Calculated properties

Calculations on gaseous SnH2(NMe2) (name: (dimethylamido)dihydridotin) with PBE0-D3(BJ)//ωB97X-D3(BJ) (remark: not checked against measurements) yield an ionization energy without geometry relaxation of 7.24 eV, an AIE of 6.67 eV, a vertical electron affinity EA_v of 1.12 eV, an adiabatic EA of 1.77 eV and an anion vertical electron detachment energy (VEDE) of 2.49 eV. With r²SCAN-D4//ωB97X-D3(BJ), we obtain for gaseous As2H4 (name: diarsane) (remark: this method's mean absolute error is over its lab check's limit) an ionization energy without geometry relaxation of 8.96 eV. With ωB97M-V//ωB97X-D3(BJ), we obtain for gaseous tBu-amd (name: the neutral radical of the N,N'-di-tert-butylacetamidinato ligand) (remark: not checked against measurements) an ionization energy without geometry relaxation of 8.63 eV, an adiabatic ionization potential with rearrangement of the cation of 5.15 eV, a vertical electron affinity EA_v of 1.81 eV and an anion vertical electron detachment energy (VEDE) of 2.09 eV. With PBE0-D3(BJ)//ωB97X-D3(BJ), we obtain for gaseous SnMe(NMe2)2 (name: bis(dimethylamido)(methyl)tin) (remark: not checked against measurements) an ionization energy without geometry relaxation of 6.54 eV, an AIE of 6.08 eV, a vertical electron affinity EA_v of 1.15 eV, an adiabatic EA of 1.84 eV and an anion vertical electron detachment energy (VEDE) of 2.26 eV. With ωB97M-V//ωB97X-D3(BJ), we obtain for gaseous Ru(C2H4)(CO)3 (name: tricarbonyl(ethylene)ruthenium) (remark: not checked against measurements) an ionization energy without geometry relaxation of 7.98 eV, a vertical electron affinity EA_v of 0.77 eV, an adiabatic EA of 1.54 eV and an anion vertical electron detachment energy (VEDE) of 2.12 eV. With CCSD(T)//ωB97X-D3(BJ), we obtain for gaseous Rh(C4H6) (name: (butadiene)rhodium) (remark: not checked against measurements) an ionization energy without geometry relaxation of 6.35 eV, an AIE of 6.12 eV and a vertical electron affinity EA_v of 0.48 eV. Calculations on gaseous Sn(SH)4 (name: tetrakis(sulfanyl)tin) with ωB97M-V//ωB97X-D3(BJ) (remark: not checked against measurements) yield an ionization energy without geometry relaxation of 9.78 eV, an AIE of 9.02 eV, a vertical electron affinity EA_v of 0.28 eV, an adiabatic EA of 1.52 eV and an anion vertical electron detachment energy (VEDE) of 2.75 eV. With r²SCAN-D4//ωB97X-D3(BJ), we obtain for gaseous HfCpMe3 (name: (cyclopentadienyl)trimethylhafnium) (remark: not checked against measurements) an ionization energy without geometry relaxation of 8.35 eV and an AIE of 8.12 eV. Calculations on gaseous Ni(CO)2(NCMe) (name: (acetonitrile)dicarbonylnickel) with PBE0-D3(BJ)//ωB97X-D3(BJ) (remark: not checked against measurements; the double hybrid and the other functionals disagree) yield an ionization energy without geometry relaxation of 6.88 eV and an AIE of 6.42 eV. Calculations on gaseous AuF (name: gold monofluoride) with PBE0-D3(BJ)//ωB97X-D3(BJ) (remark: not checked against measurements; includes a large, rough spin-orbit shift) yield an ionization energy without geometry relaxation of 10.89 eV and an AIE of 10.81 eV. Calculations on gaseous MeC≡CMe (name: 2-butyne) with CCSD(T)//ωB97X-D3(BJ) yield an ionization energy without geometry relaxation of 9.83 eV and an AIE of 9.52 eV. With B2GP-PLYP-D3(BJ)//ωB97X-D3(BJ), we obtain for gaseous SiEt(NMe2)2 (name: bis(dimethylamido)(ethyl)silicon) (remark: not checked against measurements) an ionization energy without geometry relaxation of 6.20 eV, an AIE of 5.01 eV, a vertical electron affinity EA_v of 0.09 eV, an adiabatic EA of 0.88 eV and an anion vertical electron detachment energy (VEDE) of 1.50 eV.